{"formula": "α-ditantalum carbide", "sg": "P-3m1", "case": "neutral Va_Ta center, biaxially strained by -1.5% in the (0001) plane, supercell of 27 atoms, carbon-rich", "xc": "PBEsol", "ΔEf [eV]": 4.32}